Calculated properties

According to rev-vdW-DF2, the reaction Mo(PhEt)2* → Mo(cyclo[C(CHCH3)CHCHCHCHCH])(PhEt)* + H* on Mo(321) precovered with 5.4 CO per nm² (1.67 nm² cell, PhEt: ethylbenzene) (remark: this method missed its lab check on clean surfaces' barriers; the barrier may be too low, as DFT didn't follow the whole path) has an energy of the transition state relative to the gas-phase reactant of -3.48 eV and an energy of the transition state less that on the clean surface, both relative to the gas of 1.85 eV.

At the RPBE//rev-vdW-DF2 level, the bond-breaking step NH3* → NH2* + hydrogen adatom on ruthenium (0001) with a preadsorbed CH2CHCH2 density of 2.9 nm⁻² (in-plane cell area 1.02 nm²) (remark: any barrier to entering the layer is left out) shows an energy of the transition state relative to the gas-phase reactant of 1.12 eV.

At the optB88-vdW//rev-vdW-DF2 level, the surface reaction CH3CH2OH* → CH2CH2OH* + H* on the (111) face of rhodium at an initial methylcyclopentadienyl (MeCp) coverage of 1.9 nm⁻² (in-plane cell area 1.57 nm²) (remark: the same calculation in rev-vdW-DF2 missed its lab check on clean surfaces' barriers; any barrier to entering the layer is left out) shows an energy of the transition state relative to the gas-phase reactant of 0.11 eV.